Calculated properties

DFT-r2SCAN predicts that Fe2PdPt3 (#70) has a Fe magnetic moment of 3.40 μB and a Pd magnetic moment of 0.25 μB. DFT-r2SCAN gives NiRh (#12) a Ni magnetic moment of 0.98 μB and a Rh magnetic moment of 0.78 μB. r2SCAN+rVV10 predicts that Rb3U2NpS6 (C2/m) has a U magnetic moment of 2.56 μB and a Np magnetic moment of 3.66 μB. DFT-r2SCAN gives FeGe2Rh4 (#166) a Fe magnetic moment of 3.33 μB. DFT-r2SCAN predicts that NaCuPuS3 (Cmcm) has a Cu magnetic moment of -0.11 μB and a Pu magnetic moment of 4.12 μB. DFT-r2SCAN predicts that Ga2MgMnPt4 (#12) has a Mn magnetic moment of 4.01 μB. DFT-r2SCAN predicts that Fe7N2Pt (#225) has a Pt magnetic moment of 0.37 μB and a N magnetic moment of 0.06 μB. r2SCAN+rVV10 gives Br6K2Pu (#12) a Pu magnetic moment of 4.00 μB. r2SCAN+U gives CaF4Mn (#15) a Mn magnetic moment of 4.20 μB. r2SCAN+U gives BaF6Mn (#148) a Mn magnetic moment of 2.49 μB. DFT-r2SCAN gives F7PbYb (#4) an Yb magnetic moment of 0.98 μB. r2SCAN+U+rVV10 predicts that AgI4LiMn (#82) has a Mn magnetic moment of 4.53 μB. DFT-r2SCAN gives CeMgZn2 (Fm-3m) a Ce magnetic moment of 0.88 μB. DFT-r2SCAN gives Tl3Cu2PdF9 (P-3m1) a Cu magnetic moment of 0.67 μB and a Pd magnetic moment of -1.24 μB. r2SCAN+U predicts that CrCu2Mn3O24P6 (#1) has a Cr magnetic moment of 2.38 μB. DFT-r2SCAN gives Ca6O8Ta (#225) a Ta magnetic moment of 0.07 μB.